{"compound": "zinc-blende Ge₀.₅Si₀.₅", "space_group": "F4̄3m", "system": "interstitial nitrogen, ordered approximant, net defect charge -1 e", "method": "r2SCAN", "distance from N to each of its 2nd to 3rd closest Ge neighbors [angstrom]": 3.18, "bond-stretching force constant between nitrogen and each of its 2nd to 3rd closest germanium atoms [eV/Å²]": 0.9}